Crystal	Space group	Method	Result
Sr2ScPd4Ge3	P-4m2	r²SCAN	first-neighbor distance r(Pd–Ge) 2.52 angstrom; first-neighbor distance r(Sc–Pd) 2.68 angstrom; first-neighbor distance r(Sr–Ge) 3.30 angstrom
LaCu₄P₂	R-3m, No. 166	r²SCAN	La-5d N(E_F) per eV per La atom 0.49; La-4f N(E_F) per eV per La atom 0.055; Cu-3d N(E_F) per eV per Cu atom 0.038; P-3p N(E_F) per eV per P atom 0.075
CoPtSn₄	R-3m, No. 166	r²SCAN	C11 154 GPa; C12 80.7 GPa; C13 84.5 GPa; C33 152 GPa; C44 44.2 GPa; C14 3.7 GPa
MoAl₅	P6₃22, No. 182	r²SCAN	incompressibility 133 GPa